| Compound | Symmetry | System | Theory | Remark | Result |
|---|---|---|---|---|---|
| Sr3SiCl2 | Immm | - | TM | doubtful: the gap is so narrow that the bands may be crossed or inverted | calculated band gap 0.0 eV |
| BaSrY2O5 | Cm | - | MACE-MPA-0 (machine-learned potential) | - | formation energy -3.2 eV/atom |
| TiV3Mo4Pd4 | I4mm | - | hybrid DFT (HSE06) | - | volume 15 Å³/atom |
| HfTiSe4 | Imma | (110) slab, thickness t = 12.9 Å | vdW-DF-cx | - | ionization potential 5.3 eV |